r²SCAN gives K2TiSi3O9 (R3, No. 146) a maximum Pockels coefficient r_max of 2.39 pm/V, a maximum n³r of 11.5 pm/V and a maximum n³r/ε with ε along the applied field of 1.23 pm/V. r²SCAN predicts that ZnInAlS4 (I-4) has a maximum Pockels coefficient r_max of 2.61 pm/V, a maximum n³r of 30.2 pm/V and a maximum n³r/ε with ε along the applied field of 3.60 pm/V. r²SCAN predicts that the sodium tin sulfide Na4SnS4 (P-421c, No. 114) has a maximum Pockels coefficient r_max of 1.43 pm/V, a maximum n³r of 10.6 pm/V and a maximum n³r/ε with ε along the applied field of 1.36 pm/V. As measured, BeO (hexagonal, P63mc) has a refractive index of 1.72 (at 589 nm). r²SCAN gives the beryllium oxide BeO (F-43m, No. 216) a maximum Pockels coefficient r_max of 0.72 pm/V, a maximum n³r of 3.68 pm/V, a maximum n³r/ε with ε along the applied field of 0.54 pm/V and a refr. index of 1.719.